DFT (PBEsol) run on YSc2In2N5 in R-3m finished: B_0 = 189 GPa
SevenNet-l3i5 (machine-learned potential) run on MoS8Zr in P422, no. 89 finished: B_0 = 51 GPa
MACE-MPA-0 (machine-learned potential) run on R8 Si in R-3, no. 148 (remark: doubtful: this method may have relaxed the cell to another structure than the given one) finished: B_0 = 67 GPa [experimental value: bulk modulus 108 GPa (Si-XII (r8), pressure derivative fixed at 5, compression)]
MACE-MPA-0 (machine-learned potential) run on AgCuSn2 in Pnnm, no. 58 finished: B_0 = 58 GPa
EAM (force field) run on ZrW in Cmmm finished: B_0 = 171 GPa
MACE-MPA-0 (machine-learned potential) run on CCrNTi in Cm, no. 8 finished: B_0 = 229 GPa
PET-OMat-S (machine-learned potential) run on Co4NiSi10 in R-3m, no. 166 finished: B_0 = 168 GPa
DFT (r2SCAN) run on LaZn in Pm-3m finished: B_0 = 49 GPa
PET-OMat-S (machine-learned potential) run on CoGe6NiRu in Imm2, no. 44 finished: B_0 = 117 GPa
SevenNet-0 (machine-learned potential) run on Ge2HfO6Zr in R3m, no. 160 finished: B_0 = 95 GPa
EAM (force field) run on Co5Ni2Pt3 in P3m1, no. 156 finished: B_0 = 189 GPa
EAM (force field) run on CoAu4 in P-1 finished: B_0 = 178 GPa
DFT (r2SCAN) run on bcc Fe in Im-3m, no. 229 finished: B_0 = 182 GPa [experimental value: bulk modulus 168 GPa (293 K)]
MACE-MPA-0 (machine-learned potential) run on BiLi2O6P in R3, no. 146 finished: B_0 = 61 GPa
CHGNet 0.3.0 (machine-learned potential) run on CoMg5O6 in P3m1, no. 156 finished: B_0 = 100 GPa
DFT (PBE) run on ClMg2P in P3m1, no. 156 finished: B_0 = 49 GPa